Calculated properties

compound & method & remark & result \\
\hline
amorphous titanium lead niobium oxide (Pb/(Ti+Pb+Nb) = 0.2, Nb/(Ti+Pb+Nb) = 0.09) & r2SCAN+rVV10 & a learned potential made the glass & density 5.169 g/cm³; Young's modulus 86.6 GPa; mean coordination of the cations 5.83; mean bond length 2.102 Å; formation energy -2.99 eV/atom \\
amorphous zinc germanium oxide (Ge/(Zn+Ge) = 0.26) & r2SCAN with HSE06's shift & a learned potential made the glass & refractive index at 633 nm 1.930 \\
amorphous N55Si45 at 2.654 g/cm³ & r2SCAN with HSE06's shift & a learned potential made the glass; this method failed a lab check: refractive index & refractive index at 633 nm 2.150 \\